## InAl3N4 [P3m1], -0.5% biaxial strain in the (0001) plane
PBEsol results
lowest optical phonon frequency at Γ (imaginary shown as negative): 93.63 1/cm
mean electronic dielectric constant ε_∞: 5.365